Calculated properties

PBEsol gives MgScNO (space group No. 123) a formation energy of -2.38 eV/atom.
r2SCAN predicts that CsVS3 (space group No. 20) has a formation energy of -1.18 eV/atom.
rev-vdW-DF2 gives HfNbTa2Ge2 (space group No. 63) (remark: doubtful: it includes the strain energy of another functional's geometry) a formation energy of -0.45 eV/atom.
HSE06 gives LiCaP (space group P-62m) (remark: doubtful: it includes the strain energy of another functional's geometry) a formation energy of -1.12 eV/atom.
LDA predicts that TaZrN (space group P4/nmm) has a formation energy of -1.03 eV/atom.
r2SCAN predicts that RaSnCl3F3 (space group P1) has a formation energy of -2.56 eV/atom.
PET-OMat-S (machine-learned potential) predicts that V2IrC (space group No. 166) has a formation energy of -0.56 eV/atom.
LDA gives CdHOF (space group No. 31) a formation energy of -1.89 eV/atom.
LDA predicts that Co4Al3Si (space group Im-3m) (remark: doubtful: it includes the strain energy of another functional's geometry) has a formation energy of -0.67 eV/atom.
PBEsol+D3 gives ordered InSe0.5S0.5 (space group No. 160) a formation energy of -0.58 eV/atom.
HSE06 predicts that ScCuS2 (space group No. 113) has a formation energy of -1.49 eV/atom.
MACE-MPA-0 (machine-learned potential) gives Sc2GaAl3 (space group Pmm2) a formation energy of -0.49 eV/atom.
LDA gives GaAl5N6 (space group No. 157) a formation energy of -1.57 eV/atom.
PET-OMAD-S (machine-learned potential) gives Ca3Mg3In2 (space group P-62m) a formation energy of -0.23 eV/atom.
WC gives ordered Mg0.5Zn0.5S (space group No. 115) (remark: doubtful: it includes the strain energy of another functional's geometry) a formation energy of -1.13 eV/atom.
vdW-DF-C09 predicts that HfZrCTe (space group No. 187) (remark: doubtful: it includes the strain energy of another functional's geometry) has a formation energy of -0.99 eV/atom.
LDA predicts that Pb2Sn2Se3Te (space group No. 47) has a formation energy of -0.40 eV/atom.
HSE06 predicts that Ba2MgCdAu4Zn2 (space group No. 21) has a formation energy of -0.51 eV/atom.
PBEsol gives LiMgAgTe2 (space group No. 119) a formation energy of -0.50 eV/atom.
optB86b-vdW gives CdHg5Te6 (space group No. 157) (remark: doubtful: it includes the strain energy of another functional's geometry) a formation energy of -0.11 eV/atom.
PBEsol gives Ti4V2CN (space group No. 164) a formation energy of -0.62 eV/atom.
PBEsol predicts that BaAuInGa2 (space group Imm2) has a formation energy of -0.54 eV/atom.
r2SCAN+D3(BJ) gives NaAlS2 (space group No. 122) (remark: doubtful: it includes the strain energy of another functional's geometry) a formation energy of -1.49 eV/atom.
PBEsol gives NaBiTi2O6 (bismuth sodium titanate) (space group No. 12) a formation energy of -2.44 eV/atom.